Q: What does DFT-r2SCAN give for ordered Sn<sub>0.25</sub>Ge<sub>0.75</sub>Se [#6] (under uniaxial strain of +1% in the [100] direction) (remark: doubtful)?
A: The hole mass (harmonic mean over directions) is 0.375 m_e.

Task: estimate the SCAN result for InB<sub>2</sub>N<sub>2</sub>P [#156].
Answer: formation energy -0.18 eV/atom

Task: estimate the DFT-r2SCAN result for Pb<sub>2</sub>GaNbO<sub>6</sub> [#38].
Answer: lowest optical phonon at the zone centre (negative if imaginary) 46.45 cm⁻¹

Q: What does DFT-PBE give for LiPO<sub>2</sub> [#166]?
A: The elastic constant C13 is 47.80 GPa, the elastic constant C33 is 169.5 GPa, the elastic constant C44 is 39.03 GPa, the Poisson's ratio (Hill average) is 0.285, the longitudinal speed of sound in a polycrystal is 7.834 km/s and the transverse speed of sound in a polycrystal is 4.294 km/s.

Q: What does MACE-MPA-0+D3(BJ) (machine-learned potential) give for ordered W<sub>0.5</sub>Mo<sub>0.5</sub>S<sub>1.5</sub>Te<sub>0.5</sub> [#156] (-4.5% (0001) biaxial strain)?
A: The volume is 18.0 Å³/atom.

Task: estimate the RPBE result for Ir<sub>2</sub>NiSi<sub>6</sub> [#71] (remark: doubtful: it includes the strain energy of another functional's geometry).
Answer: formation energy -0.41 eV/atom

Task: estimate the PET-OMAD-S+D3(BJ) (machine-learned potential) result for GaAl4P5 [Cm] (+1% biaxial strain in the (001) plane).
Answer: energy relative to the unstrained cell 1.753 meV/atom and mean in-plane stress, positive in tension 1.403 GPa

Task: estimate the rSCAN result for a two-dimensional (2D) nanosheet of GaSe.
Answer: electron affinity 3.70 eV